Within GGA-PBEsol, Sc9Al6C2N13 (Cm) (close pair) is found to have a shortest C–C distance of 1.573 Å.
Within r²SCAN, Zr4Nb2CN5 (P2/m) (close dopant pair) is found to have a shortest C–C distance of 3.222 Å.
Si6CN7 (P1) (close dopant pair) was studied in GGA-PBEsol, where its shortest C–C distance equals 2.724 Å.